Calculated properties

Q: What does MACE-MPA-0 (machine-learned potential) give for neutral H at an interstitial site (Hᵢ) in V₃C₂ (R-3c, #167) (supercell of 40 atoms, under vanadium-rich conditions)?
A: The ΔEf is -0.34 eV.

Task: estimate the v2-sregTM result for boron monoselenide (Fmm2, #42).
Answer: computed band gap 2.08 eV